WC gives titanium nitride (TiN) (-3.6% uniaxial strain along [111], other dimensions held) an electronic DOS in a window of about ±0.2 eV centered on the Fermi energy of 0.401 states/eV per atom and a Fermi-surface average of vF of 7.258 10⁵ m/s. DFT (PBEsol) predicts that Be3ZnO4 (I-42m) (+1.5% biaxial strain in the (001) plane) has a lattice strain perpendicular to the (001) planes of -1.760 %.